Computed values

formula	space group	functional	result
LiRhPdSb	P4/nmm	DFT (r2SCAN)	spin polarization of the current (negative for minority spin) 0.00 %; lowest plasma frequency ωp along any direction 4.54 eV; ωp (maximum over directions) 6.66 eV; product of bulk resistivity and electron mean free path 15.0 10⁻¹⁶ Ω m²; (ρλ)_min (best transport axis) 10.4 10⁻¹⁶ Ω m²; ρλ along the worst axis 19.3 10⁻¹⁶ Ω m²
Nb2O3F3	I213	DFT (r2SCAN)	spin polarization of the current (negative for minority spin) 100 %; lowest plasma frequency ωp along any direction 2.24 eV; ωp (maximum over directions) 2.24 eV; product of bulk resistivity and electron mean free path 40.1 10⁻¹⁶ Ω m²; (ρλ)_min (best transport axis) 40.1 10⁻¹⁶ Ω m²; ρλ along the worst axis 40.1 10⁻¹⁶ Ω m²
α′-Ag3In	-	r²SCAN+rVV10	spin polarization of the current (negative for minority spin) 0.00 %; √⟨v_F²⟩ 13.57 10⁵ m/s; lowest plasma frequency ωp along any direction 8.63 eV; product of bulk resistivity and electron mean free path 9.2 10⁻¹⁶ Ω m²; (ρλ)_min (best transport axis) 9.2 10⁻¹⁶ Ω m²; ρλ along the worst axis 9.2 10⁻¹⁶ Ω m²
Se2Te2Y3	C2/m	r²SCAN+rVV10	spin polarization of the current (negative for minority spin) 0.00 %; √⟨v_F²⟩ 5.73 10⁵ m/s; lowest plasma frequency ωp along any direction 2.79 eV; product of bulk resistivity and electron mean free path 31.7 10⁻¹⁶ Ω m²; (ρλ)_min (best transport axis) 25.8 10⁻¹⁶ Ω m²; ρλ along the worst axis 38.0 10⁻¹⁶ Ω m²
Ge3Se4	R-3m	DFT (r2SCAN)	spin polarization of the current (negative for minority spin) 0.00 %; lowest plasma frequency ωp along any direction 2.85 eV; ωp (maximum over directions) 3.67 eV; product of bulk resistivity and electron mean free path 23.0 10⁻¹⁶ Ω m²; (ρλ)_min (best transport axis) 20.5 10⁻¹⁶ Ω m²; ρλ along the worst axis 30.6 10⁻¹⁶ Ω m²
rock-salt BiSc	-	DFT (r2SCAN)	spin polarization of the current (negative for minority spin) 0.00 %; lowest plasma frequency ωp along any direction 2.49 eV; ωp (maximum over directions) 2.49 eV; product of bulk resistivity and electron mean free path 53.4 10⁻¹⁶ Ω m²; (ρλ)_min (best transport axis) 53.4 10⁻¹⁶ Ω m²; ρλ along the worst axis 53.4 10⁻¹⁶ Ω m²
PdAu3H	R-3m	DFT (r2SCAN)	spin polarization of the current (negative for minority spin) 0.00 %; lowest plasma frequency ωp along any direction 7.21 eV; ωp (maximum over directions) 7.88 eV; product of bulk resistivity and electron mean free path 9.7 10⁻¹⁶ Ω m²; (ρλ)_min (best transport axis) 8.9 10⁻¹⁶ Ω m²; ρλ along the worst axis 11.7 10⁻¹⁶ Ω m²
AsO6SbTl	P312	r²SCAN+rVV10	spin polarization of the current (negative for minority spin) 0.00 %; √⟨v_F²⟩ 3.85 10⁵ m/s; lowest plasma frequency ωp along any direction 2.43 eV; product of bulk resistivity and electron mean free path 26.9 10⁻¹⁶ Ω m²; (ρλ)_min (best transport axis) 19.7 10⁻¹⁶ Ω m²; ρλ along the worst axis 33.0 10⁻¹⁶ Ω m²
Au3HPt	R3m	DFT (r2SCAN)	spin polarization of the current (negative for minority spin) 0.00 %; lowest plasma frequency ωp along any direction 6.78 eV; ωp (maximum over directions) 8.03 eV; product of bulk resistivity and electron mean free path 9.5 10⁻¹⁶ Ω m²; (ρλ)_min (best transport axis) 8.5 10⁻¹⁶ Ω m²; ρλ along the worst axis 12.6 10⁻¹⁶ Ω m²
SbTe3Y4	Pm-3m	DFT (r2SCAN)	spin polarization of the current (negative for minority spin) 0.00 %; lowest plasma frequency ωp along any direction 4.93 eV; ωp (maximum over directions) 4.93 eV; product of bulk resistivity and electron mean free path 15.5 10⁻¹⁶ Ω m²; (ρλ)_min (best transport axis) 15.5 10⁻¹⁶ Ω m²; ρλ along the worst axis 15.5 10⁻¹⁶ Ω m²
AuCu3H	Pm-3m	DFT (r2SCAN)	spin polarization of the current (negative for minority spin) 0.00 %; lowest plasma frequency ωp along any direction 6.83 eV; ωp (maximum over directions) 6.83 eV; product of bulk resistivity and electron mean free path 9.8 10⁻¹⁶ Ω m²; (ρλ)_min (best transport axis) 9.8 10⁻¹⁶ Ω m²; ρλ along the worst axis 9.8 10⁻¹⁶ Ω m²
ZnIn	R-3m	r²SCAN+rVV10	spin polarization of the current (negative for minority spin) 0.00 %; √⟨v_F²⟩ 15.69 10⁵ m/s; lowest plasma frequency ωp along any direction 8.30 eV; product of bulk resistivity and electron mean free path 8.0 10⁻¹⁶ Ω m²; (ρλ)_min (best transport axis) 7.1 10⁻¹⁶ Ω m²; ρλ along the worst axis 11.0 10⁻¹⁶ Ω m²